First-principles data

Q: What does RPBE give for a cluster of 4 Al atoms on the bare NiAl(110) surface (lowest form found, unreacted with the surface) (remark: the same calculation in r2SCAN+rVV10 missed its lab check; a larger cell may hold a lower, longer shape)?
A: The energy gain per atom on clustering of isolated adatoms (positive if clustering is favorable) is 0.29 eV, the ΔE for detaching one adatom to infinite separation on the surface is 0.45 eV, the energy per atom relative to the bulk metal is 0.08 eV, the E_b = (E_slab + n E_atom − E_cluster/slab)/n is 3.08 eV and the energy to split into supported clusters of 2 and 2 atoms is 0.46 eV.

Task: estimate the RPBE result for a 6-atom Bi cluster on bare cubic TaN(100), distorted (lowest form found, unreacted with the surface) (remark: the same calculation in r2SCAN+rVV10 missed its lab check; a larger cell may hold a lower, longer shape; a soft, vacancy-free slab, unlike the real crystal).
Answer: energy gain per atom on clustering of isolated adatoms (positive if clustering is favorable) 0.43 eV, ΔE for detaching one adatom to infinite separation on the surface 0.51 eV, E_b = (E_slab + n E_atom − E_cluster/slab)/n 2.50 eV, energy to split into supported clusters of 4 and 2 atoms 0.01 eV and energy to split into supported clusters of 3 and 3 atoms -0.11 eV

Q: What does RPBE give for a cluster of 3 Ir atoms on W(110) precovered with 0.5 ML of O at threefold sites in a (2×1) pattern (lowest form found, including any reaction with the surface) (remark: the same calculation in r2SCAN+rVV10 missed its lab check; may include a change of the surface itself; it reacts with the surface, and a lower structure may well be missing)?
A: The energy gain per atom on clustering of isolated adatoms (positive if clustering is favorable) is 0.61 eV, the energy per atom relative to the bulk metal is 0.54 eV and the E_b = (E_slab + n E_atom − E_cluster/slab)/n is 5.98 eV.

Task: estimate the GGA-PBEsol result for Rh_2/β-Mo₂N(001) (bare surface) (lowest form found, unreacted with the surface) (remark: the same calculation in r2SCAN+rVV10 missed its lab check; rests on an intact structure that is metastable against reacting with the surface).
Answer: energy gain per atom on clustering of isolated adatoms (positive if clustering is favorable) -0.31 eV, ΔE for detaching one adatom to infinite separation on the surface -0.61 eV, energy per atom relative to the bulk metal 0.97 eV and E_b = (E_slab + n E_atom − E_cluster/slab)/n 5.70 eV

Task: estimate the GGA-PBEsol result for Rh_3 adsorbed on Si(100)-(2×1) with every dimer terminated as OH–Si–Si–H and all OH ends on the same side of the row (lowest form found, including any reaction with the surface) (remark: the same calculation in r2SCAN+rVV10 missed its lab check; may include a change of the surface itself; an atom lies within the surface; it reacts with the surface, and a lower structure may well be missing).
Answer: energy gain per atom on clustering of isolated adatoms (positive if clustering is favorable) 0.62 eV, energy per atom relative to the bulk metal -0.07 eV and E_b = (E_slab + n E_atom − E_cluster/slab)/n 6.75 eV

Task: estimate the HSE06+D3(BJ)//r2SCAN+rVV10 result for a 4-atom Zn cluster on monolayer WSe2 (lowest form found, unreacted with the surface) (remark: the same calculation in r2SCAN+rVV10 missed its lab check).
Answer: energy gain per atom on clustering of isolated adatoms (positive if clustering is favorable) 0.05 eV, E_b = (E_slab + n E_atom − E_cluster/slab)/n 0.48 eV and energy to split into supported clusters of 2 and 2 atoms 0.42 eV

Task: estimate the rev-vdW-DF2 result for a 3-atom Ir cluster on monolayer MoTe2 (lowest form found, unreacted with the surface) (remark: the same calculation in r2SCAN+rVV10 missed its lab check; rests on an intact structure that is metastable against reacting with the surface; a cluster changed between flat and heaped in this method; the flat form isn't level).
Answer: energy gain per atom on clustering of isolated adatoms (positive if clustering is favorable) 0.85 eV, ΔE for detaching one adatom to infinite separation on the surface 2.00 eV, energy per atom relative to the bulk metal 3.20 eV and E_b = (E_slab + n E_atom − E_cluster/slab)/n 4.51 eV

Task: estimate the r2SCAN+rVV10 result for W_3 cluster on the clean m-HfO₂(1̄11) surface (lowest form found, unreacted with the surface) (remark: this method missed its lab check; rests on an intact structure that is metastable against reacting with the surface; the flat form isn't level).
Answer: energy gain per atom on clustering of isolated adatoms (positive if clustering is favorable) 2.34 eV, ΔE for detaching one adatom to infinite separation on the surface 3.89 eV, energy per atom relative to the bulk metal 3.74 eV and E_b = (E_slab + n E_atom − E_cluster/slab)/n 4.62 eV

Q: What does rev-vdW-DF2 give for an adsorbed gold cluster of 3 atoms on single-layer WS₂ (lowest form found, unreacted with the surface) (remark: the same calculation in r2SCAN+rVV10 missed its lab check)?
A: The energy gain per atom on clustering of isolated adatoms (positive if clustering is favorable) is 1.00 eV, the ΔE for detaching one adatom to infinite separation on the surface is 1.00 eV, the energy per atom relative to the bulk metal is 1.55 eV and the E_b = (E_slab + n E_atom − E_cluster/slab)/n is 1.82 eV.

Q: What does GGA-PBEsol give for Rh_3/graphene (lowest form found, unreacted with the surface) (remark: the same calculation in r2SCAN+rVV10 missed its lab check)?
A: The energy gain per atom on clustering of isolated adatoms (positive if clustering is favorable) is 1.00 eV, the ΔE for detaching one adatom to infinite separation on the surface is 1.87 eV, the energy per atom relative to the bulk metal is 3.33 eV and the E_b = (E_slab + n E_atom − E_cluster/slab)/n is 3.34 eV.

Q: What does r2SCAN+rVV10 give for a supported Rh6 cluster on low-cristobalite SiO₂(101) covered with OSiMe3 at 2.4 groups/nm² and OH at 2.4 groups/nm² (lowest form found, unreacted with the surface) (remark: this method missed its lab check; an atom lies within the surface; may include a change of the surface itself; includes the cost of raising sunken adatoms to the surface; rests on an intact structure that is metastable against reacting with the surface)?
A: The energy gain per atom on clustering of isolated adatoms (positive if clustering is favorable) is 1.50 eV and the ΔE for detaching one adatom to infinite separation on the surface is 2.34 eV.

Q: What does r2SCAN+rVV10 give for Ni6/Cu(100) (lowest form found, unreacted with the surface) (remark: this method missed its lab check)?
A: The energy gain per atom on clustering of isolated adatoms (positive if clustering is favorable) is 0.66 eV, the ΔE for detaching one adatom to infinite separation on the surface is 1.02 eV, the energy per atom relative to the bulk metal is 0.76 eV, the E_b = (E_slab + n E_atom − E_cluster/slab)/n is 4.08 eV and the energy to split into supported clusters of 3 and 3 atoms is 1.43 eV.

Q: What does GGA-PBEsol give for a 3-atom Mo nanocluster on a bare rutile TiO₂(110) support (lowest form found, unreacted with the surface) (remark: the same calculation in r2SCAN+rVV10 missed its lab check; depends on the slab's thickness)?
A: The energy gain per atom on clustering of isolated adatoms (positive if clustering is favorable) is 1.37 eV, the ΔE for detaching one adatom to infinite separation on the surface is 2.06 eV, the energy per atom relative to the bulk metal is 2.58 eV and the E_b = (E_slab + n E_atom − E_cluster/slab)/n is 4.54 eV.

Task: estimate the GGA-PBEsol result for an adsorbed ruthenium cluster of 5 atoms on single-layer MoSe₂ (lowest form found, unreacted with the surface) (remark: the same calculation in r2SCAN+rVV10 missed its lab check).
Answer: energy gain per atom on clustering of isolated adatoms (positive if clustering is favorable) 1.41 eV, ΔE for detaching one adatom to infinite separation on the surface 1.58 eV, energy per atom relative to the bulk metal 3.02 eV and E_b = (E_slab + n E_atom − E_cluster/slab)/n 4.75 eV

Q: What does GGA-PBEsol give for Pd_3/hydroxylated α-Al₂O₃(0001) with 15.3 μ-OH per nm² (lowest form found, unreacted with the surface) (remark: the same calculation in r2SCAN+rVV10 missed its lab check)?
A: The energy gain per atom on clustering of isolated adatoms (positive if clustering is favorable) is 0.70 eV, the ΔE for detaching one adatom to infinite separation on the surface is 1.81 eV, the energy per atom relative to the bulk metal is 2.42 eV and the E_b = (E_slab + n E_atom − E_cluster/slab)/n is 2.03 eV.

Q: What does r2SCAN+rVV10 give for a 4-atom Co cluster on Ir(111) (lowest form found, unreacted with the surface) (remark: this method missed its lab check)?
A: The energy gain per atom on clustering of isolated adatoms (positive if clustering is favorable) is 0.25 eV, the ΔE for detaching one adatom to infinite separation on the surface is 0.33 eV, the E_b = (E_slab + n E_atom − E_cluster/slab)/n is 4.33 eV and the energy to split into supported clusters of 2 and 2 atoms is 0.84 eV.

Task: estimate the RPBE result for Mn2/Ru(0001) (lowest form found, unreacted with the surface) (remark: the same calculation in r2SCAN+rVV10 missed its lab check).
Answer: energy gain per atom on clustering of isolated adatoms (positive if clustering is favorable) 0.03 eV, ΔE for detaching one adatom to infinite separation on the surface 0.06 eV and E_b = (E_slab + n E_atom − E_cluster/slab)/n 3.08 eV

Q: What does r2SCAN+rVV10 give for a cluster of 4 Pt atoms on the bare TiN(100) surface (lowest form found, unreacted with the surface) (remark: this method missed its lab check; a larger cell may hold a lower, longer shape)?
A: The energy gain per atom on clustering of isolated adatoms (positive if clustering is favorable) is 0.71 eV, the ΔE for detaching one adatom to infinite separation on the surface is 0.96 eV, the energy per atom relative to the bulk metal is 1.11 eV, the E_b = (E_slab + n E_atom − E_cluster/slab)/n is 5.00 eV and the energy to split into supported clusters of 2 and 2 atoms is 1.53 eV.

Task: estimate the r2SCAN+rVV10 result for Pd6/Co(0001) (lowest form found, unreacted with the surface) (remark: this method missed its lab check; a larger cell may hold a lower, longer shape).
Answer: energy gain per atom on clustering of isolated adatoms (positive if clustering is favorable) 0.47 eV, ΔE for detaching one adatom to infinite separation on the surface 1.06 eV, E_b = (E_slab + n E_atom − E_cluster/slab)/n 4.36 eV, energy to split into supported clusters of 4 and 2 atoms 1.37 eV and energy to split into supported clusters of 3 and 3 atoms 1.20 eV

Task: estimate the r2SCAN+rVV10 result for a cluster of 2 Ru atoms on the bare GaN(101̄0) surface (lowest form found, unreacted with the surface) (remark: this method missed its lab check).
Answer: energy gain per atom on clustering of isolated adatoms (positive if clustering is favorable) 1.10 eV, ΔE for detaching one adatom to infinite separation on the surface 2.19 eV, energy per atom relative to the bulk metal 2.59 eV and E_b = (E_slab + n E_atom − E_cluster/slab)/n 4.08 eV

Q: What does r2SCAN+rVV10 give for a 4-atom Mo cluster on bare AlN(10-10) (lowest form found, unreacted with the surface) (remark: this method missed its lab check; the flat form isn't level)?
A: The energy gain per atom on clustering of isolated adatoms (positive if clustering is favorable) is 1.55 eV, the ΔE for detaching one adatom to infinite separation on the surface is 2.12 eV, the energy per atom relative to the bulk metal is 2.25 eV, the E_b = (E_slab + n E_atom − E_cluster/slab)/n is 3.74 eV and the energy to split into supported clusters of 2 and 2 atoms is 1.65 eV.

Q: What does r2SCAN+rVV10 give for Ru2/Ta(110) (lowest form found, unreacted with the surface) (remark: this method missed its lab check)?
A: The energy gain per atom on clustering of isolated adatoms (positive if clustering is favorable) is -0.13 eV, the ΔE for detaching one adatom to infinite separation on the surface is -0.26 eV, the energy per atom relative to the bulk metal is -0.11 eV and the E_b = (E_slab + n E_atom − E_cluster/slab)/n is 6.78 eV.

Task: estimate the r2SCAN+rVV10 result for a 6-atom Pd cluster on Mo(110) (lowest form found, unreacted with the surface) (remark: this method missed its lab check).
Answer: energy gain per atom on clustering of isolated adatoms (positive if clustering is favorable) 0.16 eV, ΔE for detaching one adatom to infinite separation on the surface 0.21 eV, E_b = (E_slab + n E_atom − E_cluster/slab)/n 4.97 eV, energy to split into supported clusters of 4 and 2 atoms 0.32 eV and energy to split into supported clusters of 3 and 3 atoms 0.33 eV

Task: estimate the HSE06+D3(BJ)//r2SCAN+rVV10 result for a cluster of 2 Ir atoms on the bare MgO(100) surface (lowest form found, unreacted with the surface) (remark: the same calculation in r2SCAN+rVV10 missed its lab check).
Answer: energy gain per atom on clustering of isolated adatoms (positive if clustering is favorable) 1.04 eV, ΔE for detaching one adatom to infinite separation on the surface 2.08 eV and E_b = (E_slab + n E_atom − E_cluster/slab)/n 3.10 eV

Task: estimate the RPBE result for a cluster of 4 Co atoms on the bare TiC(100) surface (lowest form found, unreacted with the surface) (remark: the same calculation in r2SCAN+rVV10 missed its lab check; rests on an intact structure that is metastable against reacting with the surface).
Answer: energy gain per atom on clustering of isolated adatoms (positive if clustering is favorable) 0.84 eV, ΔE for detaching one adatom to infinite separation on the surface 1.57 eV, energy per atom relative to the bulk metal 0.94 eV, E_b = (E_slab + n E_atom − E_cluster/slab)/n 3.41 eV and energy to split into supported clusters of 2 and 2 atoms 1.96 eV

Task: estimate the RPBE result for a 2-atom Mo cluster on Ag(111) (lowest form found, unreacted with the surface) (remark: the same calculation in r2SCAN+rVV10 missed its lab check).
Answer: energy gain per atom on clustering of isolated adatoms (positive if clustering is favorable) 1.44 eV, ΔE for detaching one adatom to infinite separation on the surface 2.88 eV, energy per atom relative to the bulk metal 2.77 eV and E_b = (E_slab + n E_atom − E_cluster/slab)/n 2.88 eV

Q: What does rev-vdW-DF2 give for Rh_3 cluster adsorbed on a freestanding MoS₂ monolayer with a top-side S vacancy concentration of 1/16 (lowest form found, unreacted with the surface) (remark: the same calculation in r2SCAN+rVV10 missed its lab check; each separated part has a vacancy of its own)?
A: The energy gain per atom on clustering of isolated adatoms (positive if clustering is favorable) is -0.36 eV and the ΔE for detaching one adatom to infinite separation on the surface is -0.09 eV.

Task: estimate the rev-vdW-DF2 result for a cluster of 4 Al atoms on the bare GaAs(110) surface (lowest form found, unreacted with the surface) (remark: the same calculation in r2SCAN+rVV10 missed its lab check; the flat form isn't level).
Answer: energy gain per atom on clustering of isolated adatoms (positive if clustering is favorable) 0.57 eV, energy per atom relative to the bulk metal 0.61 eV, E_b = (E_slab + n E_atom − E_cluster/slab)/n 2.74 eV and energy to split into supported clusters of 2 and 2 atoms 1.19 eV

Q: What does rev-vdW-DF2 give for the Mo_5 cluster on a 1T-PtSe₂ monolayer (lowest form found, unreacted with the surface) (remark: the same calculation in r2SCAN+rVV10 missed its lab check; rests on an intact structure that is metastable against reacting with the surface)?
A: The energy gain per atom on clustering of isolated adatoms (positive if clustering is favorable) is 1.86 eV, the ΔE for detaching one adatom to infinite separation on the surface is 2.86 eV, the energy per atom relative to the bulk metal is 2.58 eV, the E_b = (E_slab + n E_atom − E_cluster/slab)/n is 4.18 eV and the energy to split into supported clusters of 3 and 2 atoms is 3.01 eV.

Q: What does rev-vdW-DF2 give for a 3-atom W cluster on β-Si3N4(10-10) with 4.5 NH2 and 4.5 NH per nm² (lowest form found, unreacted with the surface) (remark: the same calculation in r2SCAN+rVV10 missed its lab check; may include a change of the surface itself; rests on an intact structure that is metastable against reacting with the surface)?
A: The energy gain per atom on clustering of isolated adatoms (positive if clustering is favorable) is 3.35 eV, the ΔE for detaching one adatom to infinite separation on the surface is 4.98 eV, the energy per atom relative to the bulk metal is 4.16 eV and the E_b = (E_slab + n E_atom − E_cluster/slab)/n is 4.57 eV.

Task: estimate the r2SCAN+rVV10 result for a 6-atom Mo cluster on bare C54-TiSi2(001) (lowest form found, unreacted with the surface) (remark: this method missed its lab check; rests on an intact structure that is metastable against reacting with the surface; the thin slab distorts; the surface is metastable, as it has a lower form).
Answer: energy gain per atom on clustering of isolated adatoms (positive if clustering is favorable) 0.82 eV, ΔE for detaching one adatom to infinite separation on the surface 0.70 eV, energy per atom relative to the bulk metal 1.30 eV, E_b = (E_slab + n E_atom − E_cluster/slab)/n 4.69 eV, energy to split into supported clusters of 4 and 2 atoms 0.71 eV and energy to split into supported clusters of 3 and 3 atoms 1.63 eV

Task: estimate the RPBE result for Co5/Pt(111) (lowest form found, unreacted with the surface) (remark: the same calculation in r2SCAN+rVV10 missed its lab check).
Answer: energy gain per atom on clustering of isolated adatoms (positive if clustering is favorable) 0.33 eV, ΔE for detaching one adatom to infinite separation on the surface 0.56 eV, energy per atom relative to the bulk metal 0.60 eV, E_b = (E_slab + n E_atom − E_cluster/slab)/n 3.75 eV and energy to split into supported clusters of 3 and 2 atoms 0.83 eV